Computed values

1. orthorhombic tungsten semicarbide: r²SCAN volume per atom 12.4 Å³/atom
2. La2Pd4GaGe3 in P4mm, tetragonal: r²SCAN volume per atom 19.6 Å³/atom
3. BiSnO2Br in I4mm, tetragonal: HSE06+D3 volume per atom 18.8 Å³/atom
4. Na2Ti12O25 in P1, triclinic: HSE volume per atom 12.3 Å³/atom